First-principles data

When CdSnSiGeO7 (space group P1) (uniaxial strain ε = +2.4% along [010]) is calculated with r2SCAN, the energy difference ΔE with respect to the unstrained lattice is 2.937 meV atom⁻¹ and the σ (uniaxial, tension positive) is 3.336 GPa.
We ran PET-OMat-S (machine-learned potential) on Mg2TlInH6 (space group P4/mmm) (biaxial ε∥ = +2.4%, (100) plane) and found that its energy difference ΔE with respect to the unstrained lattice is 3.140 meV atom⁻¹ and its half-trace of the in-plane stress tensor (compression negative) is 1.519 GPa.
When InGa3As3Sb (space group Amm2) (applied [010]–[100] shear of +3%) is calculated with SevenNet-0 (machine-learned potential), the energy difference ΔE with respect to the unstrained lattice is 1.147 meV atom⁻¹ and the shear stress is 0.461 GPa.
When Nb3CN2 (space group Pmmn) (-3% (001) biaxial strain, out-of-plane dimension fixed) is calculated with PET-OMAD-S (machine-learned potential), the energy difference ΔE with respect to the unstrained lattice is 44.67 meV atom⁻¹ and the half-trace of the in-plane stress tensor (compression negative) is -23.96 GPa.